{"compound": "GeSiN2O", "space_group": "Cc", "system": "-2% uniaxial strain along [010]", "method": "PBEsol", "maximum first-shell Ge–neighbour separation r_max [Å]": 1.827, "⟨ε_⊥⟩ [%]": 0.249}
{"compound": "SnGe2Si3N8", "space_group": "Pm, No. 6", "system": "+2% uniaxial deformation along [001]", "method": "PBE", "maximum first-shell Ge–neighbour separation r_max [Å]": 1.890, "⟨ε_⊥⟩ [%]": -0.548}
{"compound": "Pt3PdGe2Si2", "space_group": "Pm", "system": "+0.8% uniaxial strain along [001]", "method": "r2SCAN", "maximum first-shell Ge–neighbour separation r_max [Å]": 2.952, "⟨ε_⊥⟩ [%]": -0.272}
{"compound": "SnSi3Ge4", "space_group": "Amm2, No. 38", "system": "+2.4% (001) biaxial strain", "method": "r2SCAN", "maximum first-shell Ge–neighbour separation r_max [Å]": 2.606, "ε_zz (z normal to the (001) plane) [%]": -1.792}
{"compound": "HfTiGeSi3", "space_group": "C2, No. 5", "system": "-1.6% (010) biaxial strain", "method": "PBE", "maximum first-shell Ge–neighbour separation r_max [Å]": 3.332, "ε_zz (z normal to the (010) plane) [%]": 0.445}
{"compound": "zirconium titanium germanide ZrTiGe2", "space_group": "Pmma, No. 51", "system": "shear strain of +4.5% between the [010] and [001] directions", "method": "PBEsol", "remark": "doubtful", "maximum first-shell Ge–neighbour separation r_max [Å]": 3.099}
{"compound": "Si2GeC", "space_group": "Cm", "system": "at 8 GPa", "method": "PBEsol", "maximum first-shell Ge–neighbour separation r_max [Å]": 2.353, "change in cell volume [%]": -5.992}
{"compound": "Si8C7Ge", "space_group": "Pm, No. 6", "system": "-1.2% uniaxial deformation along [001]", "method": "r2SCAN", "maximum first-shell Ge–neighbour separation r_max [Å]": 2.211, "⟨ε_⊥⟩ [%]": 0.193}
{"compound": "Ge2N2O", "space_group": "Cmc2_1, No. 36", "system": "+1% (100) biaxial strain", "method": "PBE", "maximum first-shell Ge–neighbour separation r_max [Å]": 1.857, "ε_zz (z normal to the (100) plane) [%]": -0.437}
{"compound": "VTi3Si2Ge2", "space_group": "Pm, No. 6", "system": "-2.4% (010) biaxial strain", "method": "r2SCAN", "maximum first-shell Ge–neighbour separation r_max [Å]": 2.855, "ε_zz (z normal to the (010) plane) [%]": 1.967}
{"compound": "Sn3GeO4", "space_group": "C2/m, No. 12", "system": "at 4.5 GPa", "method": "rev-vdW-DF2", "maximum first-shell Ge–neighbour separation r_max [Å]": 1.919, "change in cell volume [%]": -11.53}
{"compound": "Ni2GeSi", "space_group": "P2_1/m, No. 11", "system": "+2% (001) biaxial strain", "method": "PBEsol", "maximum first-shell Ge–neighbour separation r_max [Å]": 2.831, "ε_zz (z normal to the (001) plane) [%]": -2.129}
{"compound": "W3GeSi5", "space_group": "Imm2", "system": "+1.6% biaxial strain in the (001) plane", "method": "PBE", "maximum first-shell Ge–neighbour separation r_max [Å]": 2.722, "ε_zz (z normal to the (001) plane) [%]": -0.529}
{"compound": "W5Ge4Si6", "space_group": "Cm, No. 8", "system": "-1% (001) biaxial strain", "method": "PBEsol", "maximum first-shell Ge–neighbour separation r_max [Å]": 2.754, "ε_zz (z normal to the (001) plane) [%]": 0.399}
{"compound": "Ta2GeTe", "space_group": "Imm2, No. 44", "system": "-3% (010) biaxial strain", "method": "PBEsol", "maximum first-shell Ge–neighbour separation r_max [Å]": 2.639, "ε_zz (z normal to the (010) plane) [%]": 3.243}
{"compound": "ruthenium palladium nickel germanide RuPdNi2Ge4", "space_group": "Pm, No. 6", "system": "+1.5% (001) biaxial strain", "method": "r2SCAN", "maximum first-shell Ge–neighbour separation r_max [Å]": 2.917, "ε_zz (z normal to the (001) plane) [%]": -1.518}
{"compound": "SnGe3S4", "space_group": "C2/m", "system": "-2% biaxial strain in the (001) plane", "method": "r2SCAN", "maximum first-shell Ge–neighbour separation r_max [Å]": 3.079, "ε_zz (z normal to the (001) plane) [%]": 1.281}
{"compound": "Sn2Ge3Si3", "space_group": "Cm, No. 8", "system": "+2% uniaxial deformation along [100]", "method": "PBEsol", "maximum first-shell Ge–neighbour separation r_max [Å]": 2.632, "⟨ε_⊥⟩ [%]": -0.351}
{"compound": "SnGeN2", "space_group": "Ima2, No. 46", "system": "-0.5% (001) biaxial strain", "method": "PBE", "maximum first-shell Ge–neighbour separation r_max [Å]": 1.919, "ε_zz (z normal to the (001) plane) [%]": 0.204}
{"compound": "Sn3Ge3Si6N16", "space_group": "P1, No. 1", "system": "-1.5% (010) biaxial strain", "method": "r2SCAN", "maximum first-shell Ge–neighbour separation r_max [Å]": 1.921, "ε_zz (z normal to the (010) plane) [%]": 1.231}
{"compound": "SiGe", "space_group": "Pmma, No. 51", "method": "PBE", "maximum first-shell Ge–neighbour separation r_max [Å]": 2.470}
{"compound": "GeSiO4", "space_group": "P2_1, No. 4", "system": "+0.8% (001) biaxial strain", "method": "PBEsol", "maximum first-shell Ge–neighbour separation r_max [Å]": 1.755, "ε_zz (z normal to the (001) plane) [%]": -0.040}
{"compound": "SnSi2Ge3", "space_group": "C222, No. 21", "system": "-2% (001) biaxial strain", "method": "PBEsol", "maximum first-shell Ge–neighbour separation r_max [Å]": 2.578, "ε_zz (z normal to the (001) plane) [%]": 1.631}
{"compound": "GeSi2O6", "space_group": "C2, No. 5", "system": "+0.8% (001) biaxial strain", "method": "PBE", "maximum first-shell Ge–neighbour separation r_max [Å]": 1.754, "ε_zz (z normal to the (001) plane) [%]": -0.325}
{"compound": "MnGeO4", "space_group": "Cmmm, No. 65", "system": "-1% (001) biaxial strain", "method": "PBE", "maximum first-shell Ge–neighbour separation r_max [Å]": 1.932, "ε_zz (z normal to the (001) plane) [%]": 0.623}
{"compound": "Si2GeN4", "space_group": "P21/m", "system": "-2% uniaxial strain along [100]", "method": "LDA", "maximum first-shell Ge–neighbour separation r_max [Å]": 1.832, "⟨ε_⊥⟩ [%]": 0.572}
{"compound": "GeSi3", "space_group": "C2/m", "system": "at 3 GPa", "method": "r2SCAN", "maximum first-shell Ge–neighbour separation r_max [Å]": 2.414, "change in cell volume [%]": -3.030}
{"compound": "Ni4SiGe3", "space_group": "Pm, No. 6", "system": "+1% uniaxial deformation along [100]", "method": "PBE", "maximum first-shell Ge–neighbour separation r_max [Å]": 2.846, "⟨ε_⊥⟩ [%]": -0.350}
{"compound": "Pt3Zn3Ge2", "space_group": "Pm", "system": "-0.8% biaxial strain in the (001) plane", "method": "PBEsol", "maximum first-shell Ge–neighbour separation r_max [Å]": 2.705, "ε_zz (z normal to the (001) plane) [%]": 1.483}
{"compound": "W5Ge3Si7", "space_group": "Fmm2", "system": "-2% uniaxial strain along [100]", "method": "PBE", "maximum first-shell Ge–neighbour separation r_max [Å]": 2.723, "⟨ε_⊥⟩ [%]": 0.302}
{"compound": "GeSi3O8", "space_group": "C2, No. 5", "system": "-1.6% (001) biaxial strain", "method": "PBEsol", "maximum first-shell Ge–neighbour separation r_max [Å]": 1.743, "ε_zz (z normal to the (001) plane) [%]": -0.202}
{"compound": "tin germanide Sn2Ge3", "space_group": "Cm, No. 8", "system": "+2.25% (001) biaxial strain", "method": "r2SCAN", "maximum first-shell Ge–neighbour separation r_max [Å]": 2.732, "ε_zz (z normal to the (001) plane) [%]": -1.441}